Calculated properties

Compound  Symmetry  Case  experiment  Functional  Remark  Result
HCl-dosed m-ZrO$_{2}$($\bar{1}$11), initially clean, at an uptake of 3.0 HCl nm⁻²  -  reaction HCl(g) → HCl(surface, split or whole), 1.33 nm² surface cell  -  HSE06//r2SCAN+rVV10  not checked against measurements  mean ΔE$_{rxn}$ from zero up to this coverage -1.60 eV; mean energy of reaction for raising the coverage from 1.5 per nm² to this value -1.44 eV
AuCu3-type LaTl$_{3}$  -  cell and coordinates from the r²SCAN meta-GGA  -  DFT (PBEsol)  -  v$_{F}$ (Fermi-surface average) 7.99 ×10⁵ m/s
Ta  Im-3m  under a constant hydrostatic tension of 2 GPa  Ta (body-centered cubic, Im-3m) at ambient pressure: a = 3.303 Å (293 K)  DFT (r2SCAN)  -  lattice parameter a 3.314 angstrom
gaseous SiF(NH2)3⁺  -  doublet, cation of: triaminofluorosilane  -  ωB97X-D3(BJ)  -  lowest Hirshfeld spin population (N$_{α}$ − N$_{β}$) of one amido ligand 0.00; highest sum of Hirshfeld atomic spin populations over one amido ligand 0.49
AlPt$_{2}$  No. 62  after r2SCAN structural relaxation, unit cell with b < a < c  -  DFT (r2SCAN)  -  v$_{F}$ (Fermi-surface average) 5.65 ×10⁵ m/s
SiO$_{2}$ (amorphous, dried, strained and exposed Si, free OH: 1.4/nm²)  -  surface O atom (bonded to Si, and to Al of the adsorbate; 1.7 Å below the adsorbate-free surface's top heavy atom) beside reacted AlCl3 (split into AlCl2 (on O) and Cl (on Si)), coverage = 0.69/nm2  -  HSE06 ΔSCF on r2SCAN+rVV10 geometries  its lab check passed, but had no case like this; one small patch, and a learned potential made the glass; the surface is metastable, as it has a lower form; other products may be lower  O 1s binding energy (referenced to the vacuum level of the adsorbate-free surface, calibrated to one measured line) 537.03 eV; ΔE$_{B}$(O 1s) relative to the substrate line -1.13 eV
low-density a-InGaZnO$_{4}$ model with ρ = 4.75 g·cm⁻³  -  In atom (neighbours O at 2.09, 2.10, 2.14, 2.21 and 2.22 Å; nearest metal Ga at 2.99 Å; 3.76 Å from the defect) at an O vacancy holding one H (charge 0; as H on metal; the missing O was bonded to 1 In, 1 Ga and 1 Zn; nearest metals In at 1.7 Å, Zn at 2.2 Å, Zn at 3.2 Å, In at 3.4 Å and Ga at 3.4 Å)  -  LAK on r2SCAN geometries  not checked against measurements; a learned potential made the glass; the isotropic part lacks core polarization; this form is never the stable one in HSE06  isotropic hyperfine parameter a for In-115 106 MHz; principal ¹¹⁵In hyperfine coupling constant of least magnitude 103 MHz; intermediate-magnitude principal value of the ¹¹⁵In hyperfine tensor 104 MHz; largest-magnitude eigenvalue of the In-115 hyperfine matrix 112 MHz
wurtzite Al0.75Sc0.25N with Ge on 12.5% of the cation sites and compensating vacancies on 4.17% of the cation sites  -  stress-free, one quasi-random Al28Sc12Ge6N48 cell, lowest unconstrained path found for polarization reversal in 48 formula units  -  DFT (r2SCAN)  not checked against measurements  barrier height for polarization switching 60.1 meV per formula unit
removal of one oxygen atom from an isolated RhOCl2 molecule to leave RhCl2  -  -  -  r2SCAN-D4//ωB97X-D3(BJ)  not checked against measurements  bond dissociation energy (BDE) at 0 K 4.05 eV
gas-phase dissociation Se(NMe2)⁻ → Se⁻ + NMe2  -  -  -  ωB97M-V//ωB97X-D3(BJ)  not checked against measurements  D(0 K) 1.87 eV
*CHCCHCCCH → *CHCCCHCC + *H over Ru(10$\bar{1}$1)  -  -  -  harmonic transition-state theory on RPBE//rev-vdW-DF2  -  log10 of the forward rate coefficient in s⁻¹ at 200 °C 5.6; log10 of the forward rate coefficient in s⁻¹ at 300 °C 7.0; log10 of the forward rate coefficient in s⁻¹ at 400 °C 7.9; log10(k$_{rev}$/s⁻¹) at 300 °C, per site at unit coverages 5.1
h-boron nitride  -  Pb-on-B substitution ($\mathrm{Pb_{B}}$), using elemental reference phases for the atomic chemical potentials  -  hybrid DFT (HSE06)  not checked against measurements  formation energy with the Fermi level at midgap 8.80 eV; lowest-formation-energy charge state at midgap -1 e; ΔE$_{f}$(q = +1) with the Fermi energy at the VBM 8.08 eV; ΔE$_{f}$(q = 0) with the Fermi energy at the VBM 9.43 eV; ΔE$_{f}$(q = -1) with the Fermi energy at the VBM 11.56 eV
2H-MoSe$_{2}$ (P63/mmc) doped on the Mo site to Re/(Re + Mo) = 12.5% (2.0×10²¹ cm⁻³)  -  periodically doped bulk layered solid, neutral dopants, cell held at the pristine r2SCAN+rVV10 size and shape, no spin-orbit interaction  -  LAK on r2SCAN+rVV10 geometries  the same calculation in HSE06 missed its lab check; the sampled k-points may miss some valleys  m*$_{opt}$ (undoped host + jellium, same electron concentration) 0.786 m_e; bare plasma energy of the jellium-doped host at the same electron density 1.88 eV
CuAu-I ordered In$_{0.5}$Ga$_{0.5}$As  No. 115  H-Si pair ($\mathrm{H_{i}}$–$\mathrm{Si_{Ga}}$), In and Ga in alternate (001) planes (the real alloy is mostly random), charge 0, Cs symmetry, local vibrational mode: the 2nd highest of 5, a bend or wag of H across its bond to Si  -  DFT (r2SCAN)  -  fraction of the mode's kinetic energy localized on the defect's H atom 0.99; inclination to the c axis of the motion of the hydrogen atom in the defect 90 degrees
NiO on Ni(111)  -  -  -  optB88-vdW//rev-vdW-DF2  the same calculation in rev-vdW-DF2 missed its lab check  adsorption energy E$_{ads}$ (negative = bound) -4.07 eV; formation energy referenced to solid Ni and gas-phase H$_{2}$O and H$_{2}$ 1.16 eV
CH$_{3}$CO adsorbed on Rh(111) already carrying 6.0 CH$_{3}$C adsorbates per square nanometre  -  surface cell area 1.01 nm²  -  RPBE//rev-vdW-DF2  the same calculation in rev-vdW-DF2 missed its lab check on clean surfaces  formation energy relative to CH$_{4}$(g), H$_{2}$O(g) and H$_{2}$(g) 2.99 eV; change in E$_{ads}$ with respect to the pristine surface (positive = less strongly bound) 0.65 eV